- thallium bismuth telluride Tl3BiTe (No. 11): r²SCAN+rVV10 solar absorptance at zero transmittance 46 %, visible light transmission (VLT) through a 10 nm film 17 %, width of the energy range where the principal components of Re ε differ in sign 0.00 eV, mean imaginary dielectric constant ε₂ due to interband transitions at wavelengths of 800 to 2500 nm 17
- calcium tantalum tungsten nitride Ca2TaWN5 (No. 36): r2SCAN minimum tungsten–nitrogen bond distance d_min 1.80 angstrom, minimum tantalum–nitrogen bond distance d_min 1.88 angstrom, minimum calcium–nitrogen bond distance d_min 2.39 angstrom
- Ir-Pd-Al compound IrPd4Al5 (No. 123): r2SCAN Im ε_inter at ħω = 3 eV 8.5, Im ε_inter at ħω = 5 eV 5.8
- TiSnO3 (I4/m): r²SCAN + SOC valence-band spin splitting Δv 0.00 meV, valence-band spin-splitting constant 0.00 eV Å, conduction-electron spin splitting 0.00 meV, SOC-induced spin-splitting parameter α (conduction band) 0.00 eV Å
- Ag-Zn-Ga compound Ag5Zn4Ga (No. 123): r2SCAN worst-axis resistivity scaling figure of merit ρ0 × λ 11.8 ×10⁻¹⁶ Ω m²
- rubidium thallium bromide Rb4TlBr5 (No. 87): r²SCAN+rVV10 pressure derivative of the band gap -52.0 meV/GPa, computed volume deformation potential of the band gap aV 0.88 eV, computed change in the smallest direct energy gap per unit volumetric strain 0.87 eV, bulk modulus 16.9 GPa
- CaCo3B2 (P6/mmm): r2SCAN n(Co 3d) per atom summed over filled states 7.9, mean energy of the filled cobalt 3d states measured from the Fermi level -2.04 eV, n(B 2p) per atom summed over filled states 2.7, mean energy of the filled boron 2p states measured from the Fermi level -4.05 eV
- gold antimonide Au2Sb (No. 63): r2SCAN Im ε_inter at ħω = 0.5 eV 98, Im ε_inter at ħω = 0.75 eV 75, Im ε_inter at ħω = 1 eV 52, Im ε_inter at ħω = 1.25 eV 34, Im ε_inter at ħω = 1.5 eV 30, Im ε_inter at ħω = 2 eV 19
- radium mercury fluoride Ra2HgF8 (No. 71): r2SCAN ⟨q_Bader⟩(Ra) 1.78 e, ⟨q_Bader⟩(Hg) 1.78 e, ⟨q_Bader⟩(F) -0.67 e
- CuZnTi(PO4)3 (No. 161): r2SCAN average Bader volume per Cu atom 7.5 Å^3, average Bader volume per Zn atom 10.0 Å^3, average Bader volume per Ti atom 6.8 Å^3, average Bader volume per P atom 2.8 Å^3, average Bader volume per O atom 14.8 Å^3
- KCr3S3 (P63/m): r2SCAN E_above_hull 9 meV atom⁻¹, atomization energy per atom 3.86 eV/atom, crystal density 3.33 g/cm3
- francium lanthanum niobium oxide FrLaNb2O7 (No. 123): r²SCAN shifted to the HSE06 gap static index of refraction (electronic only) 2.05, high-frequency relative permittivity 4.21, refractive index n (λ = 589 nm) 2.10, Δn (long-wavelength limit) 0.048, birefringence at a wavelength of 589 nm 0.043, Abbe number Vd 30
- zinc scandium chromium sulfide ZnScCrS4 (No. 74): r²SCAN shifted to the HSE06 gap static index of refraction (electronic only) 2.67, high-frequency relative permittivity 7.10, refractive index n (λ = 589 nm) 2.96, Δn (long-wavelength limit) 0.034, birefringence at a wavelength of 589 nm 0.042, direct-transition absorption onset at α = 1 × 10⁴ cm⁻¹ 2.44 eV
- barium uranium cadmium arsenide Ba2UCd2As4 (No. 12): r²SCAN+rVV10 plasma frequency 1.12 eV, Fermi velocity vF (rms) 2.58 ×10⁵ m/s, product of electrical resistivity ρ and carrier mean free path λ 109 ×10⁻¹⁶ Ω m², ωp,min 0.16 eV, maximum plasma frequency 1.90 eV, electrical resistivity times electron mean free path (ρ·λ) for transport along the best axis 38.6 ×10⁻¹⁶ Ω m²
- strontium bismuth scandium oxide SrBi2ScO6 (No. 146): r2SCAN worst-axis resistivity scaling figure of merit ρ0 × λ 410 ×10⁻¹⁶ Ω m², degree of transport spin polarisation -40 %
- cesium thallium thorium telluride Cs3TlTh2Te6 (No. 12): r²SCAN+rVV10 hole effective mass mh* at 5° from the (001) normal 0.79 m₀, mh* along b 0.87 m₀, valence-band hole effective mass at an angle of 5° to a 4.7 m₀